First-principles data

gaseous Mg(OH) (name: hydroxomagnesium) was studied in CCSD(T)//ωB97X-D3(BJ) (remark: not checked against measurements), where its vertical ionization potential equals 7.47 eV, its adiabatic ionization energy equals 7.39 eV, its vertical first electron affinity equals 1.09 eV, its EA (adiabatic) equals 1.16 eV and its first VDE of the corresponding monoanion equals 1.23 eV. Within ωB97M-V//ωB97X-D3(BJ), gaseous NCl2Br (name: bromodichloroamine) is found to have a vertical ionization potential of 10.10 eV. gaseous HfCl4(NCMe) (name: (acetonitrile)tetrachlorohafnium) was studied in PBE0-D3(BJ)//ωB97X-D3(BJ) (remark: not checked against measurements), where its vertical ionization potential equals 10.31 eV, its adiabatic ionization energy equals 9.44 eV, its vertical first electron affinity equals 0.44 eV, its EA (adiabatic) equals 1.36 eV and its first VDE of the corresponding monoanion equals 3.00 eV. Within ωB97M-V//ωB97X-D3(BJ), gaseous Hf(MeCp)(NMe2)3 (name: tris(dimethylamido)(methylcyclopentadienyl)hafnium) (remark: not checked against measurements) is found to have a vertical ionization potential of 7.18 eV and an adiabatic ionization energy of 6.71 eV. Within r2SCAN-D4//ωB97X-D3(BJ), gaseous Pt(PMe3) (name: (trimethylphosphine)platinum) (remark: not checked against measurements) is found to have a vertical ionization potential of 7.21 eV and an adiabatic ionization energy of 7.02 eV. Within ωB97M-V//ωB97X-D3(BJ), gaseous TiF2 (name: titanium difluoride) is found to have a vertical ionization potential of 8.05 eV. gaseous WSCl3 (name: trichlorosulfidotungsten) was studied in r2SCAN-D4//ωB97X-D3(BJ) (remark: not checked against measurements), where its vertical ionization potential equals 7.81 eV, its adiabatic ionization energy equals 7.53 eV, its vertical first electron affinity equals 2.09 eV, its EA (adiabatic) equals 2.35 eV and its first VDE of the corresponding monoanion equals 2.57 eV. Within PBE0-D3(BJ)//ωB97X-D3(BJ), gaseous Y(tBu)Cl2 (name: (tert-butyl)dichloroyttrium) (remark: not checked against measurements) is found to have a vertical ionization potential of 7.92 eV, an adiabatic ionization energy of 7.13 eV, a vertical first electron affinity of 0.77 eV, an EA (adiabatic) of 1.14 eV and a first VDE of the corresponding monoanion of 1.29 eV. gaseous Ru(acac)(cod) (name: (acetylacetonato)(1,5-cyclooctadiene)ruthenium) was studied in PBE0-D3(BJ)//ωB97X-D3(BJ) (remark: not checked against measurements), where its vertical ionization potential equals 6.61 eV, its adiabatic ionization energy equals 6.36 eV, its vertical first electron affinity equals 0.88 eV, its EA (adiabatic) equals 1.02 eV and its first VDE of the corresponding monoanion equals 1.08 eV. gaseous SbEt2 (name: diethylantimony) was studied in r2SCAN-D4//ωB97X-D3(BJ) (remark: not checked against measurements), where its vertical ionization potential equals 7.50 eV, its adiabatic ionization energy equals 7.28 eV, its vertical first electron affinity equals 0.81 eV, its EA (adiabatic) equals 0.92 eV and its first VDE of the corresponding monoanion equals 0.90 eV. Within ωB97M-V//ωB97X-D3(BJ), gaseous WO2(OH)2 (name: dihydroxodioxotungsten) (remark: not checked against measurements) is found to have a vertical ionization potential of 11.27 eV, an adiabatic ionization energy of 10.67 eV, an EA (adiabatic) of 1.12 eV and a first VDE of the corresponding monoanion of 2.55 eV. Within PBE0-D3(BJ)//ωB97X-D3(BJ), gaseous ReOF (name: fluorooxorhenium) (remark: not checked against measurements) is found to have a vertical ionization potential of 9.13 eV, an adiabatic ionization energy of 9.07 eV, a vertical first electron affinity of 1.89 eV, an EA (adiabatic) of 2.14 eV and a first VDE of the corresponding monoanion of 2.24 eV. Within B2GP-PLYP-D3(BJ)//ωB97X-D3(BJ), gaseous TiCl2(NMe2)2 (name: dichlorobis(dimethylamido)titanium) (remark: not checked against measurements) is found to have a vertical ionization potential of 8.61 eV, a vertical first electron affinity of 0.46 eV, an EA (adiabatic) of 1.17 eV and a first VDE of the corresponding monoanion of 1.54 eV. Within r2SCAN-D4//ωB97X-D3(BJ), gaseous TiHCl2 (name: dichlorohydridotitanium) (remark: not checked against measurements) is found to have a vertical ionization potential of 8.85 eV, a vertical first electron affinity of 1.44 eV, an EA (adiabatic) of 1.70 eV and a first VDE of the corresponding monoanion of 2.06 eV. Within B2GP-PLYP-D3(BJ)//ωB97X-D3(BJ), gaseous GaCl2(NC4H8) (name: dichloro(pyrrolidino)gallium) is found to have a vertical ionization potential of 8.71 eV. Within r2SCAN-D4//ωB97X-D3(BJ), gaseous ScH (name: scandium monohydride) (remark: not checked against measurements; a ground state's spin is unsure; not a one-electron transition, so may not be a spectrum's first strong band) is found to have a vertical ionization potential of 6.34 eV. Within B2GP-PLYP-D3(BJ)//ωB97X-D3(BJ), gaseous AlMeBr (name: bromo(methyl)aluminium) (remark: not checked against measurements) is found to have a vertical ionization potential of 7.71 eV, a vertical first electron affinity of 1.13 eV, an EA (adiabatic) of 1.56 eV and a first VDE of the corresponding monoanion of 1.93 eV. Within ωB97M-V//ωB97X-D3(BJ), gaseous PtCp(OH) (name: (cyclopentadienyl)(hydroxo)platinum) (remark: not checked against measurements) is found to have a vertical ionization potential of 8.11 eV, an adiabatic ionization energy of 7.34 eV, a vertical first electron affinity of 0.91 eV and an adiabatic EA with rearrangement of the anion of 1.61 eV. Within r2SCAN-D4//ωB97X-D3(BJ), gaseous ZnEtCl (name: chloro(ethyl)zinc) (remark: this method's mean absolute error is over its lab check's limit) is found to have a vertical ionization potential of 9.97 eV. Within r2SCAN-D4//ωB97X-D3(BJ), gaseous FeF(CO) (name: carbonylfluoroiron) (remark: not checked against measurements; not a one-electron transition, so may not be a spectrum's first strong band) is found to have a vertical ionization potential of 9.10 eV. Within B2GP-PLYP-D3(BJ)//ωB97X-D3(BJ), gaseous Ni(CO)2(py) (name: dicarbonyl(pyridine)nickel) (remark: not checked against measurements; the double hybrid and the other functionals disagree) is found to have a vertical ionization potential of 8.46 eV and an adiabatic ionization energy of 8.00 eV. gaseous GeMe3(acac) (name: (acetylacetonato)trimethylgermane) was studied in B2GP-PLYP-D3(BJ)//ωB97X-D3(BJ) (remark: not checked against measurements), where its vertical ionization potential equals 8.52 eV and its first adiabatic ionization energy (cation fragmented but still loosely held together) equals 7.43 eV. gaseous IrBr (name: iridium monobromide) was studied in ωB97M-V//ωB97X-D3(BJ) (remark: not checked against measurements), where its vertical ionization potential equals 8.92 eV and its adiabatic ionization energy equals 8.90 eV. Within r2SCAN-D4//ωB97X-D3(BJ), gaseous SnEtCl2 (name: dichloro(ethyl)tin) (remark: not checked against measurements) is found to have a vertical ionization potential of 8.46 eV, an adiabatic ionization energy of 7.74 eV, a vertical first electron affinity of 2.26 eV, an EA (adiabatic) of 2.92 eV and a first VDE of the corresponding monoanion of 3.23 eV. Within CCSD(T)//ωB97X-D3(BJ), gaseous Pd(PF3) (name: (trifluorophosphine)palladium) (remark: not checked against measurements) is found to have a vertical ionization potential of 8.94 eV, an adiabatic ionization energy of 8.58 eV, a vertical first electron affinity of 0.66 eV, an EA (adiabatic) of 0.76 eV and a first VDE of the corresponding monoanion of 0.86 eV. Within ωB97M-V//ωB97X-D3(BJ), gaseous Co(OMe) (name: methoxocobalt) (remark: not checked against measurements; a ground state's spin is unsure; spin-contaminated; not a one-electron transition, so may not be a spectrum's first strong band) is found to have a vertical ionization potential of 7.79 eV. Within CCSD(T)//ωB97X-D3(BJ), gaseous ZrCl3I (name: trichloroiodozirconium) is found to have a vertical ionization potential of 10.22 eV. Within r2SCAN-D4//ωB97X-D3(BJ), gaseous Ga(O)H (name: hydridooxogallium) (remark: not checked against measurements) is found to have a vertical ionization potential of 10.11 eV, an adiabatic ionization energy of 9.89 eV, an EA (adiabatic) of 0.84 eV and a first VDE of the corresponding monoanion of 1.74 eV. gaseous SiMe3(SH) (name: trimethyl(sulfanyl)silane) was studied in PBE0-D3(BJ)//ωB97X-D3(BJ) (remark: not checked against measurements), where its vertical ionization potential equals 9.09 eV and its adiabatic ionization energy equals 8.85 eV. gaseous SeF4 (name: selenium tetrafluoride) was studied in ωB97M-V//ωB97X-D3(BJ) (remark: not checked against measurements), where its vertical ionization potential equals 13.06 eV, its adiabatic ionization energy equals 12.39 eV, its vertical first electron affinity equals 0.44 eV and its first VDE of the corresponding monoanion equals 4.47 eV. gaseous Mo(NMe2) (name: (dimethylamido)molybdenum) was studied in r2SCAN-D4//ωB97X-D3(BJ) (remark: not checked against measurements), where its vertical ionization potential equals 6.10 eV, its adiabatic ionization energy equals 6.07 eV, its vertical first electron affinity equals 0.35 eV, its EA (adiabatic) equals 0.40 eV and its first VDE of the corresponding monoanion equals 0.40 eV. gaseous PtCl(CO) (name: carbonylchloroplatinum) was studied in CCSD(T)//ωB97X-D3(BJ) (remark: not checked against measurements), where its vertical ionization potential equals 10.30 eV, its adiabatic ionization energy equals 9.76 eV, its vertical first electron affinity equals 3.55 eV, its EA (adiabatic) equals 3.74 eV and its first VDE of the corresponding monoanion equals 3.88 eV.